Computed values

According to r2SCAN+rVV10, the cubic CaSe (100)/chalcopyrite MgGeAs2 (110) interface, coincidence cell 2 has a work per unit area to separate the interface into two free surfaces of 0.558 J/m^2, a shortest nearest-neighbour distance across the interface of 2.59 Å and a dipole potential step across the interface of -1.07 eV. According to r2SCAN+rVV10 with HSE06 band edges, cubic InP (110) deposited on rhombohedral RbErS2 (10-14) (remark: 4f levels left out) has a band offset VBM(InP) − VBM(RbErS2) of 0.833 eV and a band offset CBM(InP) − CBM(RbErS2) of -0.948 eV. At the r2SCAN+rVV10 level, the rock-salt NdS (100)/tetragonal Bi2O2Se (103) interface shows a shortest nearest-neighbour distance across the interface of 2.36 Å and a dipole potential step across the interface of -1.28 eV. According to r2SCAN+rVV10, the orthorhombic NbB (001)/cubic TaN (100) interface has a work per unit area to separate the interface into two free surfaces of 3.56 J/m^2, a shortest nearest-neighbour distance across the interface of 2.16 Å and a ΔΦ (NbB relative to TaN) of 0.437 eV.